Calculated properties

With r2SCAN+D3(BJ)-ATM, we obtain for the (100) surface of Zr3TiO8 (Cmmm) (10.1 Å film) an E_surf of 1.3 J m⁻². Calculations on the (100) surface of LaPtGe3 (P2/m) (4.2 Å film) with HISS (remark: doubtful: it includes the strain energy of another functional's geometry) yield an E_surf of 1.1 J m⁻². Calculations on NiAgCu2 (11-20) (R-3m) (film 5.2 angstroms in thickness) with HSE06 (remark: doubtful: it includes the strain energy of another functional's geometry) yield an E_surf of 0.9 J m⁻². With PBEsol, we obtain for AcHO2 (010) (P21/m) (film 12.2 angstroms in thickness) an E_surf of 0.7 J m⁻². With r²SCAN, we obtain for Al8Si (101) (I4/mmm) (film 14.4 angstroms in thickness) an E_surf of 1.1 J m⁻². With N12, we obtain for Pt6Ni2Al (001) (C2/m) (film 7.7 angstroms in thickness) (remark: doubtful: it includes the strain energy of another functional's geometry) an E_surf of 2.3 J m⁻². With HSE06, we obtain for Ba3GeO (001) (Pnma) (film 7.4 angstroms in thickness) an E_surf of 0.4 J m⁻². Calculations on Sc3Au2Ga4 (001) (C2/m) (film 14.6 angstroms in thickness) with rev-vdW-DF2 (remark: doubtful: it includes the strain energy of another functional's geometry) yield an E_surf of 1.2 J m⁻². Calculations on the (100) surface of LiCe2O3H (Immm) (6.9 Å film) with PBEsol yield an E_surf of 1.1 J m⁻². Calculations on InAl5 (110) (P4/mmm) (film 6.3 angstroms in thickness) with r2SCAN+rVV10 yield an E_surf of 0.9 J m⁻². With PET-OMAD-S (machine-learned potential), we obtain for the (010) surface of Sr4RhAg (C2/c) (14.4 Å film) an E_surf of 0.3 J m⁻². With LDA, we obtain for the (10-10) surface of CaLa2Te3 (P-3m1) (7.8 Å film) (remark: doubtful: it includes the strain energy of another functional's geometry) an E_surf of 1.1 J m⁻². With PET-OMat-S (machine-learned potential), we obtain for Ta4Ru5Zn (110) (P4/mmm) (film 8.9 angstroms in thickness) an E_surf of 2.1 J m⁻². Calculations on LaRhPF (101) (P4/nmm) (film 10.7 angstroms in thickness) with r²SCAN yield an E_surf of 1.1 J m⁻². Calculations on YbCeSe3 (110) (Cmcm) (film 3.8 angstroms in thickness) with PBEsol yield an E_surf of 0.7 J m⁻². With r²SCAN, we obtain for the (10-11) surface of Au6Zn8Ga (R-3) (11.9 Å film) (remark: doubtful: the cells may differ in a second way, such as a distortion that only some of them made, so their differences needn't come from the stated change) an E_surf of 0.9 J m⁻². Calculations on osmium disilicide (001) (Cmce) (film 10.3 angstroms in thickness) with HISS (remark: doubtful: it includes the strain energy of another functional's geometry) yield an E_surf of 2.6 J m⁻². With HSE06, we obtain for Zr6MoAg (100) (C2/m) (film 11.6 angstroms in thickness) (remark: doubtful: it includes the strain energy of another functional's geometry) an E_surf of 1.6 J m⁻². With r²SCAN, we obtain for BaPdP (11-20) (P63/mmc) (film 6.2 angstroms in thickness) an E_surf of 0.9 J m⁻². Calculations on yttrium tantalate (100) (Pmn21) (film 8.9 angstroms in thickness) with MACE-MPA-0 (machine-learned potential) yield an E_surf of 0.9 J m⁻². Calculations on Co3PtNi2 (100) (C2/m) (film 11.4 angstroms in thickness) with PET-OMat-S (machine-learned potential) yield an E_surf of 2.1 J m⁻². With PET-MAD-S 1.6 (machine-learned potential), we obtain for SrTe2 (100) (I4/mcm) (film 3.5 angstroms in thickness) an E_surf of 0.5 J m⁻². Calculations on calcium peroxide (001) (Immm) (film 13.7 angstroms in thickness) with LDA (remark: doubtful: it includes the strain energy of another functional's geometry) yield an E_surf of 0.9 J m⁻². With PBEsol, we obtain for CaZn (110) (Pm-3m) (film 15.3 angstroms in thickness) an E_surf of 0.7 J m⁻². With PBEsol, we obtain for lanthanum diselenide (001) (P21/c) (film 12.6 angstroms in thickness) an E_surf of 0.8 J m⁻². Calculations on TiFe2Co5 (100) (I4/mmm) (film 7.7 angstroms in thickness) with PBEsol (remark: doubtful) yield an E_surf of 2.6 J m⁻². Calculations on the (110) surface of Fe5Pt3Pd2 (P4/mmm) (7.6 Å film) with PBEsol yield an E_surf of 2.4 J m⁻². With HISS, we obtain for the (11-20) surface of AgCu4Al3 (P3m1) (5.5 Å film) (remark: doubtful: it includes the strain energy of another functional's geometry) an E_surf of 1.1 J m⁻². Calculations on TiPt2Al (110) (P4/mmm) (film 8.0 angstroms in thickness) with r²SCAN yield an E_surf of 1.8 J m⁻². Calculations on PtNi3 (100) (I4/mmm) (film 3.6 angstroms in thickness) with HSEsol (remark: doubtful: it includes the strain energy of another functional's geometry) yield an E_surf of 2.0 J m⁻². With EAM (force field), we obtain for Co2Pd2Ni3 (11-20) (R3m) (film 6.4 angstroms in thickness) an E_surf of 1.9 J m⁻². With LDA, we obtain for the (100) surface of AlBAs2 (P-4m2) (12.8 Å film) (remark: doubtful: it includes the strain energy of another functional's geometry) an E_surf of 1.0 J m⁻².